First-principles data

Formula; System; Method; Remark; Harmonic vibrational frequency (intensity-weighted average) [cm^-1]
hydroxylated α-cristobalite SiO2(101) (single silanols, 4.9 OH/nm²); "band of the Zr-O stretch of OH bonded to Zr (mixed with the bend of OH bonded to Zr; 2 modes per cell) at the reacting site before the step Zr-O-H* + HfCl4 → Zr-O-HfCl3* + HCl (earlier: ZrCl4 binds at O-H and loses Cl as HCl, then H2O replaces the grafted group's Cl with OH, releasing HCl (three times)), 1.6 nm² cell"; rev-vdW-DF2; "such values missed their lab check in r2SCAN+rVV10; less sure, as it couples to atoms that were held"; 531